DFT results

When an O atom (bonded to 3 Si at 1.78 to 1.90 Å; 2.3 Å from the defect's centre; 1.8 Å into the amorphous SiO2 from the Si0.75Ge0.25/SiO2 interface at the channel's upper face) at a Si dangling bond (backed by one Ge, one O and one Si) with added O (charge +1; 0.2 Å into the Si0.75Ge0.25 from the Si0.75Ge0.25/SiO2 interface at the channel's upper face) in a stack of HfO₂/SiO₂ gate stack on Si₀.₇₅Ge₀.₂₅(001) biaxially strained to Si is calculated with HSE06 ΔSCF (remark: atoms' shifts narrowly missed their lab check; one small model of the interface; the alloy is an ordered stand-in; the defect has rebonded away from its first site), the O 1s core-level shift relative to the mean binding energy inside the defect-free amorphous SiO₂ on the channel's upper face is 1.72 eV. We ran harmonic transition-state theory on rev-vdW-DF2 on the reaction SiH2Cl2* → SiH2Cl* + Cl* on Co/Si-terminated CoSi(100) precovered with 1.3 iPr-amd per nm² (1.56 nm² cell, iPr-amd: N,N'-diisopropylacetamidinate) (remark: this method missed its lab check on clean surfaces' barriers; the barrier may be too high, as the path starts above the reactants' lowest state) and found that its log10 of the reverse rate constant in s⁻¹ at 300 °C, per site at unit coverages is 4.0 and its decadic logarithm of the reactive sticking coefficient at 300 °C in the absence of blocking by the layer is 0.0. When a surface Hf atom (bonded to 6 O, and to N of the adsorbate; 1.4 Å below the adsorbate-free surface's top heavy atom) beside intact adsorbed trisilylamine on clean monoclinic HfO₂(1̄11) slab (at a coverage of 0.76/nm²) is calculated with r²SCAN ΔSCF on r²SCAN+rVV10 geometries (remark: its lab check passed, but had no case like this; at best metastable, as a reacted form is lower; less sure for a transition metal in a compound), the binding energy offset of the hafnium 4f7/2 photoemission peak from the substrate's own peak is 0.01 eV, the initial-state term of ΔE_B(Hf 4f7/2) relative to the substrate line is 0.00 eV and the final-state (screening) contribution to the Hf 4f7/2 binding energy shift from the substrate line is 0.01 eV. When a Zn atom (bonded to 5 O and 1 H; to 6 O without the defect; 1.98 Å from the defect) at interstitial H (charge -1; as H on metal; nearest metals In at 1.8 Å, Zn at 2.0 Å, Ga at 2.7 Å, In at 2.8 Å and Zn at 2.9 Å) in amorphous indium gallium zinc oxide with an atomic ratio of In:Ga:Zn = 3:1:2 is calculated with HSE06 on r²SCAN geometries (remark: such values missed their lab check; a learned potential made the glass; usually not the lowest form at this charge; includes a lasting rearrangement of the glass), the ⁶⁷Zn NMR quadrupolar coupling parameter C_Q is 15.0 MHz. When AlH3(N(CH3)3) adsorbed on Mo(110) precovered with 2.9 (CH3)3CN per nm² (A = 1.75 nm²) is calculated with RPBE//rev-vdW-DF2 (remark: the same calculation in rev-vdW-DF2 missed its lab check on clean surfaces; it may split as it lands), the adsorption energy ΔE_ads (exothermic negative) is -0.68 eV. We ran r²SCAN on an O atom (bonded to 1 In and 2 Ga; 2.98 Å from the defect) at interstitial H (charge -1; as H on metal; nearest metals Ga at 1.7 Å, Ga at 1.9 Å, In at 3.3 Å, Ga at 3.4 Å and Ga at 3.4 Å) in a-In-Ga-O (cation ratio In:Ga = 1:2) (remark: such values missed their lab check; a learned potential made the glass; usually not the lowest form at this charge) and found that its ¹⁷O NMR quadrupolar coupling parameter C_Q is -3.81 MHz and its quadrupolar asymmetry is 0.80. We ran PBEsol on rescaled r²SCAN geometries on P trapped at a vacancy of Ti in Ti2AlC [P63/mmc] (P next to 5 Ti and 7 Al, one Al atom moved from its own site to a site of Ti, including the vacancy's formation, P taken from PH3 with release of H2, removed Ti referred to the pure element) (remark: not checked against measurements) and found that its solution energy without ZPE correction is 1.02 eV and its solution energy including r2SCAN zero-point energy is 0.81 eV. We ran LAK with a full core hole on r²SCAN geometries on an O atom (neighbours Ga at 1.82 Å (which has 4 O), Zn at 1.91 Å (4 O), Zn at 1.97 Å (4 O)) in a-Ga-Zn-O (cation ratio Ga:Zn = 1:2) (melt-quench model no. 6, without defects, 1 eV smearing, energy calibration from the experimental ZnO peak position) (remark: such values missed their lab check; a learned potential made the glass) and found that its E_onset (O K-edge, σ = 0.25 Mb) is 532.24 eV, its O K-edge XAS intensity-weighted average energy (IWAE, 528–548 eV) is 538.48 eV, its X-ray absorption peak energy E_p (O K edge, 1st of 2 peaks) is 535.6 eV and its hν at the 2nd of 2 O K-edge absorption maxima is 541.7 eV. We ran r²SCAN on r²SCAN+rVV10 geometries on a surface Si atom (bonded to O and 2 C, and to O of the adsorbate; 1.3 Å below the adsorbate-free surface's top heavy atom) beside reacted tBuCOOH (turned into C6H13O2 (with CH3 from the slab, on Si)) on OSiMe3- and OH-terminated amorphous SiO₂ (2.1 and 2.1 per nm², respectively) (at a coverage of 0.69/nm²) (remark: one small patch, and a learned potential made the glass; the surface is metastable, as it has a lower form; other products may be lower) and found that its ground-state Bader charge of Si is 3.01 e and its Bader charge of Si with the core hole (hole charge included) is 2.57 e. When a surface Co atom (bonded to 9 Co, and to C of the adsorbate; 0.1 Å above the adsorbate-free surface's top heavy atom; one of 3 alike) beside intact adsorbed CO on Co(0001) (clean surface) (at a coverage of 1.19/nm²) is calculated with RPBE ΔSCF on r²SCAN+rVV10 geometries (remark: its calibration, in a metal, may not carry over; about the mean of a spin-split line), the binding energy of the Co 2p3/2 photoemission line (zero at the Fermi level, calibrated using one measured line) is 778.18 eV. We ran rev-vdW-DF2 on an ordered monolayer of the carboxylic acid C9H18O2 (R-COOH → RCOO* + H*, R = octyl, H* on a surface anion) on bare rutile GeO2(110) (4.2 molecules per nm², 3 per cell) (remark: this kind of calculation missed its lab check; sensitive to the slab's thickness; protons moved, so the layer isn't quite the equation's product) and found that its d_SAM (top uncoated-surface atom to top adsorbate atom, excl. H) is 8.5 angstrom. When a Ga atom (bonded to 4 O; 3.65 Å from the defect) at interstitial H (charge -1; as H on metal; nearest metals Ga at 1.6 Å, In at 2.3 Å, Ga at 3.0 Å, In at 3.1 Å and Ga at 3.2 Å) in a-In-Ga-O (cation ratio In:Ga = 1:5) is calculated with LAK on r²SCAN geometries (remark: such values missed their lab check; a learned potential made the glass; usually not the lowest form at this charge), the C_Q(⁷¹Ga) is -18.1 MHz.